First-principles data

Ba6Au3Sb2As (Immm) by r²SCAN+D4 => energy of mixing from Ba2AuSb and Ba2AuAs in the Fm-3m structure 0.473 meV/atom